DFT results

1. HfZrTi2Mo2N6 (Pm), +1% biaxial strain in the (001) plane: DFT (r2SCAN) mean atomic volume 11 Å³/atom